Calculated properties

MgHg3S4 [P-43m, no. 215] by r2SCAN+rVV10 => volume 24.8 Å³ per atom